Computed values

GGA-PBEsol run on Ti2Nb3CN4 (P-6m2) finished: energy of formation = -1.16 eV per atom
r²SCAN run on ordered Ge0.125Si0.875C (P-4m2, no. 115) finished: energy of formation = -0.27 eV per atom
r²SCAN run on ordered Sn0.25Ge0.125Si0.625 (Pm, no. 6) (remark: without LO-TO splitting) finished: top optical phonon = 464 cm⁻¹
vdW-DF2 run on ZnBa2SbO6 (Fm-3m, no. 225) finished: volume = 15.1 Å³ per atom
PET-OMat-S (machine-learned potential) run on NiTaF6 (Fm-3m) (remark: doubtful: the cell is unstable against strain in DFT) finished: shear modulus (Hill average) = 5.31 GPa, Young's modulus (Hill average) = 15.29 GPa, elastic constant C11 = 54.13 GPa, elastic constant C12 = 36.49 GPa, elastic constant C44 = 3.73 GPa, Poisson's ratio (Hill average) = 0.440
r2SCAN+D3(BJ)-ATM run on SrNbF7 (P21/m) (remark: doubtful) finished: mean electron mass = 8.67 electron masses
GGA-PBEsol run on In2TlRbCl4 (P2/m, no. 10) (remark: without LO-TO splitting) finished: top optical phonon = 150 cm⁻¹
rVV10 run on Zr3S5Te (P3m1), +3% uniaxial strain along [11-20] finished: density of states within about 0.2 eV of the Fermi level = 0.241 states/eV per atom, energy relative to the unstrained cell = 6.608 meV/atom, uniaxial stress, positive in tension = 2.951 GPa
r²SCAN run on Fr2Na3Cl5 (C2/m) finished: volume = 31.2 Å³ per atom
SevenNet-0 (machine-learned potential) run on ordered Mg0.25Cd0.5Zn0.25S (R3m, no. 160) finished: bulk modulus = 57 GPa
r2SCAN+rVV10 run on Sr2CAs2ClBr (Cm, no. 8), -0.5% [010] uniaxial strain finished: calculated band gap = 1.44 eV
MACE-MPA-0 (machine-learned potential) run on SnCaAs2O8 (C2/m, no. 12) finished: lowest optical phonon at the zone centre (negative if imaginary) = 69.46 cm⁻¹
r2SCAN+D3(BJ) run on Zr2SnS2Se4 (P3m1), +1.2% uniaxial strain along [11-20] finished: lattice constant a = 3.758 Å, lattice constant c = 18.20 Å, density = 5.046 g/cm³, mean distance to the nearest neighbour = 2.636 Å, shortest distance from S to its first shell of neighbours = 2.563 Å, longest distance from S to its first shell of neighbours = 2.614 Å
r2SCAN+SOC run on BaSrIn2N2 (Imma) finished: energy of formation = -0.54 eV per atom
PET-MAD-S 1.6 (machine-learned potential) run on AlIn5P4As2 (P3m1, no. 156), +1.6% (0001) biaxial strain finished: volume = 26.3 Å³ per atom
HISS+SOC run on SnZn2Te2Se2 (P2, no. 3) finished: hole mass (harmonic mean over directions) = 0.254 m_e, energy of mixing from Zn2SnSe4 and Zn2SnTe4 in the P-42m structure = 17.75 meV/atom
MACE-MPA-0 (machine-learned potential) run on ZrLa2CaO6 (R-3, no. 148) finished: shear modulus (Hill average) = 52.28 GPa, Young's modulus (Hill average) = 130.3 GPa, elastic constant C11 = 202.8 GPa, elastic constant C12 = 86.73 GPa, elastic constant C13 = 31.51 GPa, elastic constant C33 = 115.7 GPa
GGA-PBEsol run on CsCl-type CoTi, sheared by +6.75% between the [001] and [110] axes finished: lowest optical phonon at the zone centre (negative if imaginary) = 222.2 cm⁻¹
r²SCAN run on BeO (F-43m, no. 216) finished: density = 3.037 g/cm³, mean distance to the nearest neighbour = 1.644 Å, lattice constant a = 3.796 Å, mean distance from the Be site to its 4 nearest neighbours = 1.644 Å [measured: BeO (P63mc): density 2.9 g/cm³ (293 K)]
GGA-PBEsol run on ZnNa3F6 (R3, no. 146) (remark: without LO-TO splitting) finished: top optical phonon = 436 cm⁻¹
PBEsol+DMFT run on PtRu2 (I4/mmm, no. 139) finished: largest lasting moment of a d shell in the paramagnet = 0.100 μB, largest instantaneous moment of a d shell = 1.596 μB, mass enhancement of the quasiparticles = 1.179
r²SCAN run on ordered Mg0.5Cd0.5Se0.75S0.25 (Imm2, no. 44) finished: hole mass (harmonic mean over directions) = 0.442 m_e, highest zone-centre vibration of the computed cell = 241.5 cm⁻¹, energy of mixing from MgCdS2 and MgCdSe2 in the I41/amd structure = 8.918 meV/atom
r²SCAN run on ZnCd3RbPAs2 (Pmm2, no. 25) finished: volume = 25.4 Å³ per atom
HSEsol run on antiperovskite AlLu3C (Pm-3m, no. 221) finished: volume = 20.9 Å³ per atom
PET-OMAD-S (machine-learned potential) run on SnIn2Ag (Cm, no. 8) finished: lowest optical phonon at the zone centre (negative if imaginary) = 25.43 cm⁻¹
PET-MAD-S 1.6 (machine-learned potential) run on Cd2MgBe3Se6 (C2, no. 5) finished: energy of formation = -0.90 eV per atom
GGA-PBEsol run on ScTi2B4 (Immm) finished: resistivity at 300 K = 15.0 μΩ cm
HSE run on TaCuO3 (C2/m, no. 12) finished: mean distance from Ta to its 6 nearest neighbours = 2.002 Å
HISS run on ordered TiZrGe0.5Si0.5 (P4mm, no. 99) finished: volume = 18.0 Å³ per atom
PBEsol+DMFT run on rutile VO2 (P42/mnm), at 5 GPa finished: calculated band gap = 0.00 eV [measured: VO2 (P21/c) at ambient pressure: band gap 0.7 eV (300 K)]
HSE run on Os2YGeAs (I4mm, no. 107) (remark: without LO-TO splitting) finished: top optical phonon = 300 cm⁻¹
HSE run on Ni2Cr (Cmcm, no. 63) finished: density of states within about 0.2 eV of the Fermi level = 0.458 states/eV per atom